DFT results

Task: estimate the PBE result for Sc3InN4 [R-3m].
Answer: lattice parameter along the a axis 3.240 angstrom, c 31.45 angstrom, mass density 5.328 g cm⁻³, mean nearest-neighbour (NN) spacing 2.270 angstrom, minimum distance from N to its nearest neighbors 2.249 angstrom and maximum first-shell bond length around nitrogen 2.331 angstrom

Q: What does PBEsol give for rhombohedral N4Nb3V [R-3m]?
A: The lattice parameter along the a axis is 3.048 angstrom, the c is 29.83 angstrom, the mass density is 8.005 g cm⁻³, the mean nearest-neighbour (NN) spacing is 2.143 angstrom, the minimum distance from Nb to its nearest neighbors is 2.177 angstrom and the maximum first-shell bond length around niobium is 2.184 angstrom.

Task: estimate the PBE+U result for cubic BaMn3Ni4O12 [Im-3].
Answer: lattice parameter along the a axis 7.480 angstrom

Task: estimate the PBE+D3(BJ) result for trigonal Ga4Se3Te [P3m1].
Answer: lattice parameter along the a axis 3.859 angstrom, c 32.16 angstrom, mass density 5.153 g cm⁻³, mean nearest-neighbour (NN) spacing 2.492 angstrom, minimum distance from Te to its nearest neighbors 2.620 angstrom and maximum first-shell bond length around tellurium 2.621 angstrom

Q: What does rVV10 give for WMoS6 [Amm2] (+4.5% biaxial strain in the (001) plane)?
A: The lattice parameter along the a axis is 4.860 angstrom, the lattice parameter b is 4.574 angstrom, the c is 16.33 angstrom, the mass density is 4.318 g cm⁻³, the mean nearest-neighbour (NN) spacing is 2.277 angstrom and the minimum distance from W to its nearest neighbors is 2.143 angstrom.

Task: estimate the PBEsol result for trigonal AlBN2 [P3m1].
Answer: lattice parameter along the a axis 2.851 angstrom, c 4.665 angstrom, mass density 3.327 g cm⁻³ and mean nearest-neighbour (NN) spacing 1.641 angstrom

Q: What does PBEsol give for monoclinic AsLuSb [C2] (-1.5% [010] uniaxial strain)?
A: The lattice parameter along the a axis is 5.788 angstrom, the lattice parameter b is 5.552 angstrom, the c is 17.06 angstrom, the mass density is 9.004 g cm⁻³, the mean nearest-neighbour (NN) spacing is 2.766 angstrom and the minimum distance from As to its nearest neighbors is 2.647 angstrom.

Q: What does PBE give for BiSb7 [R3m]?
A: The lattice parameter along the a axis is 8.802 angstrom, the c is 11.70 angstrom, the mass density is 6.735 g cm⁻³ and the mean nearest-neighbour (NN) spacing is 2.959 angstrom.

Experimentally, CuS (covellite, P63/mmc) has a density of 4.6 g/cm³.
Task: estimate the r²SCAN result for CuS [P42/mmc].
Answer: lattice parameter along the a axis 3.444 angstrom, c 6.017 angstrom, mass density 4.450 g cm⁻³, mean nearest-neighbour (NN) spacing 2.286 angstrom, minimum distance from S to its nearest neighbors 2.286 angstrom and maximum first-shell bond length around sulfur 2.286 angstrom

Task: estimate the PBEsol result for orthorhombic AsIn2P [Pmm2] (biaxially strained by +3% in the (001) plane).
Answer: lattice parameter along the a axis 4.361 angstrom, lattice parameter b 4.362 angstrom, c 17.31 angstrom, mass density 5.077 g cm⁻³, mean nearest-neighbour (NN) spacing 2.605 angstrom and minimum distance from P to its nearest neighbors 2.584 angstrom

Q: What does PBEsol give for rhombohedral Cu3InO2 [R-3m] (biaxially strained by -0.8% in the (0001) plane)?
A: The lattice parameter along the a axis is 5.695 angstrom, the c is 9.821 angstrom, the mass density is 6.095 g cm⁻³, the mean nearest-neighbour (NN) spacing is 1.941 angstrom, the minimum distance from In to its nearest neighbors is 2.449 angstrom and the maximum first-shell bond length around indium is 2.449 angstrom.

Task: estimate the PBE result for trigonal GdLaO2S [P3m1] (-1.5% [11-20] uniaxial strain).
Answer: lattice parameter along the a axis 3.972 angstrom, c 6.845 angstrom, mass density 6.461 g cm⁻³, mean nearest-neighbour (NN) spacing 2.461 angstrom, minimum distance from La to its nearest neighbors 2.378 angstrom and maximum first-shell bond length around lanthanum 2.437 angstrom

Q: What does PBEsol give for tetragonal Ge2N4Si [I-42d] (biaxially strained by +2% in the (001) plane)?
A: The lattice parameter along the a axis is 6.870 angstrom, the c is 6.473 angstrom, the mass density is 4.988 g cm⁻³, the mean nearest-neighbour (NN) spacing is 1.781 angstrom, the minimum distance from Ge to its nearest neighbors is 1.859 angstrom and the maximum first-shell bond length around germanium is 1.867 angstrom.

Q: What does PBE give for rhombohedral Bi2FeO6Ru [R3] (+1.6% [0001] uniaxial strain)?
A: The lattice parameter along the a axis is 5.640 angstrom, the c is 14.11 angstrom, the mass density is 8.596 g cm⁻³, the mean nearest-neighbour (NN) spacing is 2.087 angstrom, the minimum distance from Ru to its nearest neighbors is 2.051 angstrom and the maximum first-shell bond length around ruthenium is 2.051 angstrom.

As measured, ScAlO3 (perovskite, Pnma) at ambient pressure has a density of 4.28 g/cm³.
Task: estimate the PBEsol result for ScAlO3 [R3c] (at 2.5 GPa).
Answer: lattice parameter along the a axis 5.057 angstrom, c 13.11 angstrom, mass density 4.116 g cm⁻³, mean nearest-neighbour (NN) spacing 1.910 angstrom, minimum distance from Sc to its nearest neighbors 2.047 angstrom and maximum first-shell bond length around scandium 2.185 angstrom

Q: What does PBE give for orthorhombic N5Ti2V2Zr [Immm] (biaxially strained by +0.5% in the (001) plane)?
A: The lattice parameter along the a axis is 3.046 angstrom, the lattice parameter b is 4.327 angstrom, the c is 15.00 angstrom, the mass density is 6.028 g cm⁻³, the mean nearest-neighbour (NN) spacing is 2.098 angstrom and the minimum distance from Ti to its nearest neighbors is 2.078 angstrom.